First-principles data

RPBE on rescaled rev-vdW-DF2 geometries gives a substitutional Mg impurity at a lattice site 1.4 Å beneath the (100) surface of Mo (remark: the same calculation in rev-vdW-DF2 missed its lab check on pure metals) an energy to replace one molybdenum atom with magnesium using the elemental solids as reservoirs of 1.06 eV.

BEEF-vdW on rescaled rev-vdW-DF2 geometries gives B substituting for one Al atom in the outermost atomic layer of Al-terminated θ-CuAl2(001) (B relaxes off the site) (remark: the same calculation in rev-vdW-DF2 missed its lab check on pure metals) a substitutional impurity formation energy (μ_B set by gaseous BH3 minus 3/2 H2, μ_Al by bulk solid Al) of 0.34 eV.

r2SCAN+rVV10 on rescaled rev-vdW-DF2 geometries predicts that Cl in place of one Cu atom 4.1 Å below the Cu(111) surface (remark: the same calculation in rev-vdW-DF2 missed its lab check on pure metals) has a Cl-for-Cu substitutional energy with μ(Cl) = E(HCl, gas) − ½E(H2, gas) and μ(Cu) = E(solid Cu) per atom of 2.48 eV.

RPBE on rescaled rev-vdW-DF2 geometries predicts that one Cl atom replacing one Si atom 2.7 Å under the Si-terminated (011) face of IrSi (axes b < a < c) (remark: the same calculation in rev-vdW-DF2 missed its lab check on pure metals; a whole plane shifted sideways, so it may depend on the slab's size) has a Cl-for-Si substitutional energy with μ(Cl) = E(HCl, gas) − ½E(H2, gas) and μ(Si) = E(solid Si) per atom of 5.22 eV.

BEEF-vdW on rescaled rev-vdW-DF2 geometries predicts that Ag in place of one Rh atom 5.2 Å below the Rh(110) surface (remark: the same calculation in rev-vdW-DF2 missed its lab check on pure metals) has an energy to replace one rhodium atom with silver using the elemental solids as reservoirs of 1.09 eV.

BEEF-vdW on rescaled rev-vdW-DF2 geometries predicts that Ag in place of one Co atom 0.2 Å below the Al/Co-terminated CoAl(110) surface (remark: the same calculation in rev-vdW-DF2 missed its lab check on pure metals) has an Ag-for-Co substitutional energy E_subst (reference states: pure solid Ag, pure ferromagnetic solid Co) of 0.18 eV and an energy change on moving the impurity to this site from an equivalent site 4.1 Å below the surface of -1.98 eV.

BEEF-vdW on rescaled rev-vdW-DF2 geometries gives one Sb atom filling a single Si vacancy in the top atomic layer of the Si-terminated (011) facet of PtSi (axes b < a < c) (remark: the same calculation in rev-vdW-DF2 missed its lab check on pure metals) a substitutional impurity formation energy (μ_Sb set by gaseous SbH3 minus 3/2 H2, μ_Si by bulk solid Si) of -1.98 eV and an energy change on moving the impurity to this site from an equivalent site 5.1 Å below the surface of -2.12 eV.

BEEF-vdW on rescaled rev-vdW-DF2 geometries predicts that Cu-substituted CoSi2(110) (one Co replaced in the terminating Co/Si plane) (remark: the same calculation in rev-vdW-DF2 missed its lab check on pure metals) has a Cu-for-Co substitutional energy E_subst (reference states: pure solid Cu, pure ferromagnetic solid Co) of 0.63 eV and an energy change on moving the impurity to this site from an equivalent site 3.8 Å below the surface of -0.83 eV.

rev-vdW-DF2 gives C in place of one W atom 3.1 Å below the W(100) surface (C relaxes off the site) (remark: this method missed its lab check on pure metals) a ΔE for host + CH4(g) → host with C in place of one W + 2 H2(g) + W(s) of 4.03 eV and an energy change on moving the impurity to this site from an equivalent site 4.6 Å below the surface of -0.01 eV.

r2SCAN+rVV10 on rescaled rev-vdW-DF2 geometries gives Sn substituting for one Ru atom 0.8 Å beneath the stepped Ru(10-15) surface (remark: the same calculation in rev-vdW-DF2 missed its lab check on pure metals) a Sn-for-Ru substitution energy vs. α-Sn(s) and Ru(s) of -1.59 eV and an energy change on moving the impurity to this site from an equivalent site 3.9 Å below the surface of -2.15 eV.

rev-vdW-DF2 gives N in place of one Ti atom 2.8 Å below the Si/Ti-terminated C54-TiSi2(131) surface (axes a < b < c, N relaxes off the site) (remark: this method missed its lab check on pure metals) a substitutional impurity formation energy (μ_N set by gaseous NH3 minus 3/2 H2, μ_Ti by bulk solid Ti) of 3.82 eV and an energy change on moving the impurity to this site from an equivalent site 4.6 Å below the surface of -0.40 eV.

rev-vdW-DF2 gives Hf in place of one Al atom 2.4 Å below the Al(111) surface (remark: this method missed its lab check on pure metals) an energy to replace one aluminum atom with hafnium using the elemental solids as reservoirs of -0.91 eV and an energy change on moving the impurity to this site from an equivalent site 4.7 Å below the surface of 0.23 eV.

RPBE on rescaled rev-vdW-DF2 geometries predicts that one In atom filling a single Ta vacancy 3.3 Å beneath the Si-terminated (10-12) facet of TaSi2 (remark: the same calculation in rev-vdW-DF2 missed its lab check on pure metals) has a substitutional impurity formation energy (μ_In set by gaseous InH3 minus 3/2 H2, μ_Ta by bulk solid Ta) of 2.29 eV and an energy change on moving the impurity to this site from an equivalent site 4.2 Å below the surface of -0.46 eV.

RPBE on rescaled rev-vdW-DF2 geometries predicts that the δ-Ni2Si(100) slab in which one Si atom 3.5 Å below the Ni-terminated surface is replaced by Pt (axes b < a < c) (remark: the same calculation in rev-vdW-DF2 missed its lab check on pure metals; the clean slab may be magnetic) has an energy to replace one silicon atom with platinum using the elemental solids as reservoirs of 1.95 eV.

rev-vdW-DF2 predicts that Cl in place of one Al atom 2.1 Å below the Al/Ru-terminated RuAl(110) surface (remark: this method missed its lab check on pure metals) has a Cl-for-Al substitutional energy with μ(Cl) = E(HCl, gas) − ½E(H2, gas) and μ(Al) = E(solid Al) per atom of 4.54 eV and an energy change on moving the impurity to this site from an equivalent site 4.2 Å below the surface of -0.17 eV.

r2SCAN+rVV10 on rescaled rev-vdW-DF2 geometries gives one In atom replacing one Si atom 2.5 Å under the Si-terminated (112) face of MoSi2 in its tetragonal form (remark: the same calculation in rev-vdW-DF2 missed its lab check on pure metals) a substitutional impurity formation energy (μ_In set by gaseous InH3 minus 3/2 H2, μ_Si by bulk solid Si) of 0.44 eV and an energy change on moving the impurity to this site from an equivalent site 4.4 Å below the surface of 0.30 eV.

BEEF-vdW on rescaled rev-vdW-DF2 geometries predicts that a substitutional Ti impurity at a lattice site 3.9 Å beneath the (100) surface of Pd (remark: the same calculation in rev-vdW-DF2 missed its lab check on pure metals) has an energy to replace one palladium atom with titanium using the elemental solids as reservoirs of -3.16 eV.

BEEF-vdW on rescaled rev-vdW-DF2 geometries predicts that one Ga atom replacing one Al atom 4.0 Å under the Al-terminated (110) face of Al3Ta (remark: the same calculation in rev-vdW-DF2 missed its lab check on pure metals) has a substitutional impurity formation energy (μ_Ga set by gaseous GaH3 minus 3/2 H2, μ_Al by bulk solid Al) of -1.23 eV.

r2SCAN+rVV10 on rescaled rev-vdW-DF2 geometries gives one I atom replacing one Si atom 5.3 Å under the Si-terminated (021) face of ZrSi2 (axes c < a < b) (remark: the same calculation in rev-vdW-DF2 missed its lab check on pure metals) an I-for-Si substitutional energy with μ(I) = E(HI, gas) − ½E(H2, gas) and μ(Si) = E(solid Si) per atom of 2.13 eV.

RPBE on rescaled rev-vdW-DF2 geometries gives B in place of one Co atom 0.1 Å below the Co/Si-terminated CoSi(100) surface (remark: the same calculation in rev-vdW-DF2 missed its lab check on pure metals; the clean slab may be magnetic) a substitution energy of B for Co (B referenced to gas-phase BH3 minus 3/2 H2, Co to ferromagnetic bulk Co) of 0.57 eV.

rev-vdW-DF2 gives a substitutional F impurity at a lattice site 4.6 Å beneath the (111) surface of Pt (remark: this method missed its lab check on pure metals) a F-for-Pt substitutional energy with μ(F) = E(HF, gas) − ½E(H2, gas) and μ(Pt) = E(solid Pt) per atom of 2.96 eV.

r2SCAN+rVV10 on rescaled rev-vdW-DF2 geometries predicts that one Zn atom replacing one Si atom 3.0 Å under the Si-terminated (111) face of NiSi2 (remark: the same calculation in rev-vdW-DF2 missed its lab check on pure metals) has an energy to replace one silicon atom with zinc using the elemental solids as reservoirs of -0.37 eV and an energy change on moving the impurity to this site from an equivalent site 4.6 Å below the surface of 0.03 eV.

RPBE on rescaled rev-vdW-DF2 geometries predicts that Si/Ti-terminated TiSi(210) with one Si atom 3.4 Å below the surface replaced by C (axes b < c < a) (remark: the same calculation in rev-vdW-DF2 missed its lab check on pure metals) has a ΔE for host + CH4(g) → host with C in place of one Si + 2 H2(g) + Si(s) of 3.14 eV and an energy change on moving the impurity to this site from an equivalent site 5.0 Å below the surface of -0.20 eV.

r2SCAN+rVV10 on rescaled rev-vdW-DF2 geometries gives In in place of one Si atom in the top plane of the Ru/Si-terminated CsCl-type RuSi(110) surface (remark: the same calculation in rev-vdW-DF2 missed its lab check on pure metals) a substitutional impurity formation energy (μ_In set by gaseous InH3 minus 3/2 H2, μ_Si by bulk solid Si) of -2.12 eV and an energy change on moving the impurity to this site from an equivalent site 4.2 Å below the surface of -2.24 eV.